Calculations on the (10-10) surface of paralstonite Ba0.5Ca0.5CO3 (terminated by O over O and Ca, from the bulk band edges) with HSE06 yield a VBM depth below vacuum of 7.46 eV.
In the lab, CuSbS2 (Pnma) shows an ionisation energy of 4.98 eV (XPS). With HSE06, we obtain for the (001) surface of chalcostibite copper antimony disulfide (terminated by Sb over S, from the bulk band edges) a VBM depth below vacuum of 4.92 eV.
Calculations on the (110) surface of AgMg2InSe4 (I-42m) (ending in Mg2Se2 over AgInSe2, from the bulk band edges) with r2SCAN+rVV10 yield a VBM depth below vacuum of 6.10 eV.
Calculations on the (100) surface of Na2UTe2O10 (C2/m) (ending in Na over O, from the bulk band edges) with HSE06 yield a VBM depth below vacuum of 6.39 eV.
Calculations on the (10-12) surface of InGeSe3 (P-31m) (ending in Se over Se, InGe, Se and Se, from the bulk band edges) with r2SCAN+rVV10 yield a VBM depth below vacuum of 5.98 eV.
With r2SCAN+rVV10, we obtain for the (110) surface of Cu2MgGeTe4 (I-42m) (ending in MgGeTe2 over Te, from the bulk band edges) a VBM depth below vacuum of 5.20 eV.
With r2SCAN+rVV10, we obtain for the (100) surface of monoclinic LiBH4·H2O (P21/c, No. 14) (terminated by H over H and H, from the bulk band edges) a VBM depth below vacuum of 7.48 eV.
Calculations on the (101) surface of tetragonal Ga4GeSb2Te (I-42m, No. 121) (terminated by half a layer of Te over Ga, from the bulk band edges) with r2SCAN+rVV10 yield a VBM depth below vacuum of 4.88 eV.